crystal, space group, functional, result, observed
V7S8, "P-3m1, #164", PBE, V/N 14.8 Å3/atom, -
K3Au(N3)2, P-3m1, r2SCAN+rVV10, formation energy -0.18 eV atom⁻¹, -
MnO2, "Fd-3m, #227", B3LYP, formation energy -1.76 eV atom⁻¹, "MnO2 (pyrolusite, P42/mnm): formation enthalpy = -124.2 kcal/mol (298 K)"
LiMnS2, "I-42d, #122", r2SCAN, "maximum local moment m_max 3.65 μB; saturation magnetisation μ_0M_s 0.57 T; absolute value of the spin polarization at EF 100 %; lowest energy among non-FM spin configurations, referenced to FM 46 meV per magnetic atom", -
omeiite (OsAs2), "Pnnm, #58", r2SCAN, formation energy -0.28 eV atom⁻¹, -
ThSiO4, "I4_1/a, #88", HSE06, computed bandgap 6.82 eV, -
Y2Fe3Co, "R-3m, #166", r2SCAN, formation energy -0.05 eV atom⁻¹, -
LaPtAs, "P6_3/mmc, #194", r2SCAN, magnetic moment per atom 0.00 μB/atom, -